Computed values

orthorhombic ordered In$_{0.6}$Al$_{0.4}$P$_{0.8}$Sb$_{0.2}$ (Imm2, No. 44), on the lattice of In3Al2P4As by DFT-HSE06 => calculated minimum direct band gap 1.381 eV
Mg2NF (R-3m) by DFT-HSE06 => calculated minimum direct band gap 2.017 eV
Pb3MgSe4 (R-3m) by DFT-PBEsol => calculated minimum direct band gap 0.307 eV
CsZnSb (P-6m2) by WC => calculated minimum direct band gap 0.512 eV
monoclinic SrGa$_4$O$_7$ (C2/c, No. 15) by DFT-HSE06 => calculated minimum direct band gap 4.365 eV
tetragonal LiGaCl$_4$ (I$\bar{4}$, No. 82) by DFT-HSE06 => calculated minimum direct band gap 6.477 eV
ScAgSe2 (R3m) by DFT-HSE06 => calculated minimum direct band gap 2.467 eV
beta-Ga$_2$Se$_3$, +1.6% biaxial strain in the (001) plane, other dimensions held by DFT-HSE06 => calculated minimum direct band gap 2.052 eV, strain-induced change in total energy 2.910 meV atom⁻¹, direction-averaged in-plane stress σ$_{ip}$ (positive for tension) 1.093 GPa [lab value: unstrained Ga2Se3 (β, Cc): band gap 1.98 eV (300 K, electrical)]